First-principles data

| Formula | Symmetry | Functional | Remark | Highest zone-center phonon [cm-1] |
|---|---|---|---|---|
| Sc2HfZrN2O4 | C2 | MACE-MPA-0+D3(BJ) (machine-learned potential) | without LO-TO splitting | 815 |
| WAlO4 | C2/m | PBEsol | without LO-TO splitting | 876 |
| Ti6HfTa2In3 | Cmmm | PBEsol | without LO-TO splitting | 242 |
| Cs2NaGaBr6 | Fm-3m | r²SCAN+D3(BJ)-ATM | without LO-TO splitting | 182 |
| Be2Cd2S3Se | P3m1 | r2SCAN | without LO-TO splitting | 616 |
| Mg2Sc6NO | Fm-3m | SevenNet-0 (machine-learned potential) | without LO-TO splitting | 465 |
| YZr2N3 | P-3m1 | r2SCAN | without LO-TO splitting | 484 |
| Cd2Zn2SSe3 | P3m1 | PET-OMAD-S (machine-learned potential) | without LO-TO splitting | 308 |